First-principles data

| Crystal | System | Method | Energy of the S = 1 state relative to the S = 0 state [kJ mol⁻¹] |
|---|---|---|---|
| gaseous Hf(C17H29)(C7H7) (C17H29 has SMILES CC(C)(C)c1cc(C(C)(C)C)[c-](C(C)(C)C)c1, C7H7 has SMILES C1=CC=C[CH-]C=C1) | of the crystal in space group P21/c, Z = 4 (primitive cell), hypothetical packing adopted from the Zr analogue | r²SCAN on an unrelaxed geometry taken from a crystal | 185 |